Calculated properties

We ran HSE on BaPdGeSi2 [I4mm] and found that its bulk modulus B_0 is 79 GPa.
When AgAuN4Te2 [P-1] (under uniaxial strain of +1.5% in the [010] direction, other dimensions fixed) is calculated with HSE06+D3, the energy difference ΔE with respect to the unstrained lattice is 0.085 meV atom⁻¹ and the uniaxial stress (tension positive) is 0.201 GPa.
When AlZr2Au3 [P4/mmm] is calculated with EAM (force field), the C44 is 39.69 GPa and the ν_VRH is 0.419.
We ran SevenNet-l3i5 (machine-learned potential) on Rb2SeF4Br2 [I4/mmm] and found that its C44 is 2.38 GPa, its ν_VRH is 0.398, its longitudinal sound velocity v_l (polycrystalline) is 2.343 km s⁻¹, its transverse sound velocity v_t of the polycrystalline aggregate is 0.965 km s⁻¹ and its elastic-constant Debye temperature T_D is 108.2 K.
When Fe2SnPb [Imm2] is calculated with r²SCAN, the mass density is 9.335 g/cm³, the nearest-neighbor distance averaged over all atoms is 2.666 Å, the lattice parameter a is 5.412 Å, the lattice parameter b is 9.216 Å, the cell length c is 9.364 Å and the average distance between Sn and its 6 nearest neighbours is 2.726 Å.
We ran r²SCAN on BiAlO3 [P4mm] and found that its orientationally averaged electronic relative permittivity ε_r,∞ is 5.222, its static refractive index n(0) averaged over directions is 2.285 and its birefringence (n_e − n_o) is -0.309.
When Hf2SSe2Te [P3m1] is calculated with r2SCAN+D3(BJ), the ΔE_f is -1.48 eV atom⁻¹.
When Sc3In3YN7 [R3m] is calculated with GGA-PBEsol, the elastic-constant Debye temperature T_D is 584.6 K.
We ran PET-MAD-S 1.6 (machine-learned potential) on ordered Ti2Mg0.25Cd0.75 [C2/m] and found that its transverse sound velocity v_t of the polycrystalline aggregate is 2.662 km s⁻¹ and its elastic-constant Debye temperature T_D is 336.7 K.
When Cd2Mg2STe3 [P3m1] is calculated with GGA-PBEsol (remark: without LO-TO splitting), the top zone-centre optical mode is 287 cm-1.
When SnC [P3m1] (under biaxial strain of +2.4% in the (0001) plane, other dimensions fixed) is calculated with r²SCAN (remark: doubtful), the orientationally averaged electronic relative permittivity ε_r,∞ is 10.18 and the static refractive index n(0) averaged over directions is 3.191.
We ran HSE on Ti3NiN [Cmcm] (remark: without LO-TO splitting) and found that its top zone-centre optical mode is 586 cm-1.
When Cs2NaFeCl6 double perovskite [Fm-3m] (applied [001]–[110] shear of +0.75%) is calculated with HSE, the wavenumber of the lowest-lying optical phonon at the Brillouin zone centre (negative if imaginary) is 47.19 cm-1.
We ran r²SCAN on Ca4H6BrCl [C2/m] and found that its average distance between Br and its 14 nearest neighbours is 3.187 Å and its average distance between Cl and its 14 nearest neighbours is 3.162 Å.
We ran r²SCAN on ordered Ga0.5Al0.5Se [Pnma] and found that its wavenumber of the lowest-lying optical phonon at the Brillouin zone centre (negative if imaginary) is 29.96 cm-1, its average lattice thermal conductivity at 300 K is 1.870 W m⁻¹ K⁻¹ and its κ_l,avg (300 K, no isotope scattering) is 1.885 W m⁻¹ K⁻¹.
We ran HSE on TiIrRuGe [I-4m2] and found that its C13 is 186.3 GPa, its C33 is 405.1 GPa, its C44 is 109.7 GPa, its ν_VRH is 0.307, its longitudinal sound velocity v_l (polycrystalline) is 5.810 km s⁻¹ and its transverse sound velocity v_t of the polycrystalline aggregate is 3.063 km s⁻¹.
We ran DD-r2SCANH on RbMgTeI [P3m1] and found that its calculated minimum vertical band gap is 4.241 eV.
We ran vdW-DF-cx on ordered In2S0.5Se0.5 [C2/m] (+2% biaxial strain parallel to (001)) and found that its wavenumber of the lowest-lying optical phonon at the Brillouin zone centre (negative if imaginary) is 36.96 cm-1.
When Sr4Ti3O10 [I4/mmm] (+1.6% biaxial strain in the (110) plane, other dimensions held) is calculated with GGA-PBEsol (remark: without LO-TO splitting), the top zone-centre optical mode is 686 cm-1.
We ran r2SCAN+SOC on RbScSnBr6 [P312] and found that its ΔE_f is -1.72 eV atom⁻¹.
When ordered Zr0.25Ti0.75S2 [R-3m] (P = 6 GPa) is calculated with GFN1-xTB (tight binding), the wavenumber of the lowest-lying optical phonon at the Brillouin zone centre (negative if imaginary) is -31.20 cm-1.
When InAl4As3Bi2 [Imm2] is calculated with r²SCAN, the V/N is 27.4 Å^3/atom.
When CaPdCuGa2 [I-4m2] is calculated with GGA-PBEsol, the ρλ perpendicular to the c-axis is 9.833 10⁻¹⁶ Ω m², the (ρλ)_c is 11.45 10⁻¹⁶ Ω m², the ν_VRH is 0.404, the longitudinal sound velocity v_l (polycrystalline) is 3.845 km s⁻¹, the transverse sound velocity v_t of the polycrystalline aggregate is 1.544 km s⁻¹ and the elastic-constant Debye temperature T_D is 198.6 K.
When Cs3KRb2Au3Cl3 [Cm] is calculated with r2SCAN+D4, the V/N is 40.5 Å^3/atom.